Computed values

With r²SCAN+rVV10, we obtain for CsSiN2H (Cmcm) an average volume per atom of 16 A^3/atom.
With r²SCAN, we obtain for the (111) face of Ba2AgAu (Amm2) a surface energy σ of 0.5 J m⁻².
Calculations on TlSi3As3 (Pbam) with r²SCAN+rVV10 yield a total magnetic moment per atom of 0.0 μB/atom.
With r²SCAN, we obtain for LiIrSe2 (P3m1) a formation energy from the elements of -0.7 eV per atom.
Calculations on the Cu Σ5(210) grain boundary co-doped with B and Nb with our DFT code (PBE) yield an E_seg of -1.60 eV per solute, a solute embrittlement potency (EP) of -0.718 eV per solute and a dilation perpendicular to the boundary plane of 0.945 Å.
Calculations on Hg3Zn (P63/m) with r²SCAN yield a total magnetic moment per atom of 0.0 μB/atom.
With r²SCAN+U ΔSCF, we obtain for NaBO2 (I-42d) a Stokes shift of divalent europium of 0.14 eV.
Calculations on Ba2Pt (Cmcm) with PBE yield a theoretical density of 6.32 g/cm3, a ΔE vs. competing phases of 90 meV per atom, an E_coh of 3.63 eV per atom and a DOS at E_F of 0.44 per eV per atom.
With r²SCAN with spin-orbit coupling, self-consistent, we obtain for GdSBr (Pmmn) a magnetic anisotropy constant K (r²SCAN, self-consistent) of 0.17 MJ/m³ and a magnetocrystalline anisotropy energy (MAE) per magnetic atom from self-consistent r²SCAN calculations of 0.093 meV.
With r²SCAN+rVV10, we obtain for Pd3Pb (Pm-3m) a total magnetic moment per atom of 0.0 μB/atom.
With r²SCAN+D4, we obtain for the (01-13) face of Sc2HfO4I2 (P-3m1) a surface energy σ of 0.3 J m⁻².
With our DFT code (rVV10), we obtain for TON-SiGeO4 (6 –CF2– linkers) an elastic modulus under isotropic strain of 33.5 GPa, a static dielectric constant ε_s of 4.55 and a theoretical density of 2.65 g/cm3.
With VASP (PBEsol with hybrid band edges), we obtain for Mg-doped (10^16 cm⁻³) cubic GaN alloyed with 30% cubic AlN and grown at 960 °C with an anion share of 1 an acceptor ionization energy E_A of 0.222 eV.
Calculations on Cs2TiS3 (Cmcm) with r²SCAN+rVV10 yield a theoretical density of 3.70 g/cm3, a ΔE vs. competing phases of -78 meV per atom and an E_coh of 4.28 eV per atom.
Calculations on sodium yttrium bromide (Na3YBr6) (C2/m) with r²SCAN+rVV10 yield a bulk modulus B of 15 GPa.
Calculations on aluminum tetraoxycarbide (Al4CO4) (Cmc21) with r²SCAN yield a hydrogenic donor binding energy of 183.05 meV, an effective donor Bohr radius a_D of 6.8 Å and a static permittivity ε_s in the screened Coulomb potential of a point charge of 5.9.